Calculated properties

| compound | symmetry | system | functional | formation energy [eV/atom] |
|---|---|---|---|---|
| Li2Co2(SO4)3 | I222 | - | r2SCAN+U | -1.71 |
| GdBiMn2O6 | Pmc21 | - | r2SCAN | -2.32 |
| monoclinic Mn5O6 | C2/m | - | r2SCAN+U | -1.99 |
| trigonal LaCuAs | P3 | without spin polarization | r2SCAN | -1.09 |
| ZnNi2(BO3)2 | Pnnm | - | r2SCAN+U | -1.97 |
| rhombohedral Li2Mg(CO3)2 | R3 | - | r2SCAN+rVV10 | -2.09 |
| monoclinic Gd2ONF | P2/m | - | r2SCAN | -3.07 |
| CsRhP | P4/nmm | no spin | r2SCAN+rVV10 | -0.73 |
| orthorhombic CNSeCl | Pnma | - | r2SCAN+D4 | 0.32 |
| tetragonal NiMnF6 | I4/m | - | r2SCAN+U | -2.44 |
| tetragonal Eu2(CN2)F2 | I4/mmm | - | r2SCAN | -2.25 |
| orthorhombic LiV3O6 | Pnnm | - | r2SCAN | -2.55 |